crystal & symmetry & case & theory & remark & result \\
\hline
Zr2MnIr2CuAl2 & P-4m2 & Ag substituting for Ir (site 1 of 2), 1 in 8 & r2SCAN meta-GGA & - & ΔE$_{sub}$ 2.61 eV \\
GeTiTe$_3$ & - & neutral titanium vacancy defect in a sheet, supercell of 30 atoms & r2SCAN meta-GGA & - & density of electronic states g(E) within roughly 0.4 eV on either side of the Fermi level 0.415 states/eV per atom; spin polarization near the Fermi level 43.01 %; M$_{tot}$ per cell 2.001 μ_B; max. atomic spin moment m$_s$ 0.655 μ_B \\
LaVO4 & I41/a & neutral La vacancy, 48-atom cell, from the pure elements & r2SCAN+D3(BJ) & - & energy of formation 16.04 eV \\
La$_3$CdO$_4$ & Pm$\bar{3}$m & oxygen-site phosphorus (next to 6 La), with 6.25% phosphorus & r2SCAN meta-GGA & - & cell parameter a 5.194 Å; ⟨d⟩ from the doped site to its 6 NNs 2.710 Å; change in average atomic volume 4.121 % \\
Ga6P3As2Sb & Cm & neutral Ga vacancy (site 1 of 6), 36-atom cell, from the pure elements & r2SCAN meta-GGA & doubtful & energy of formation 3.84 eV \\
Ru$_3$Rh$_2$Co$_5$ & P3m1 & cobalt-site gold (site 3 of 5), with 20% gold & r2SCAN meta-GGA & doubtful: two programs disagree under PBEsol & density of electronic states g(E) within roughly 0.4 eV on either side of the Fermi level 1.069 states/eV per atom; M$_{tot}$ per cell 8.007 μ_B \\
Hf$_3$Ru$_2$Pd & - & (101) slab, ~12 Å thick ({310} of the parent cubic lattice), outermost Ru replaced by Os & DFT (PBEsol) & - & calculated energy band gap 0.00 eV \\
Sc$_2$HfNiCu$_2$Al$_3$ (010) & Amm2 & 6.0 Å thick film & r2SCAN meta-GGA & - & average nearest-neighbour interatomic distance 2.548 Å; slab thickness d between the centres of the outermost atoms 4.660 Å; minimum nearest-neighbour distance 2.426 Å \\
Pt2AuTe3(0001) & P-3m1 & 5.1 Å thick & DFT (PBEsol) & - & density of electronic states g(E) within roughly 0.2 eV on either side of the Fermi level 0.362 states/eV per atom \\
HfTiS$_4$ & P2$_1$/m & neutral sulfur vacancy defect (next to 2 Hf and 1 Ti), relative to the pure elements, supercell of 36 atoms & HSE06+D3(BJ) & doubtful: it includes the strain energy of another functional's geometry & energy of formation 3.52 eV \\
Mg$_2$Cd$_3$S$_5$ (11$\bar{2}$0) & R$\bar{3}$m & 3.8 Å thick film & DFT (PBEsol) & - & calculated minimum direct energy gap 1.396 eV \\
Pt$_2$B (010) & Pnnm & 8.4 Å thick film & r2SCAN meta-GGA & - & vacuum work function 5.04 eV \\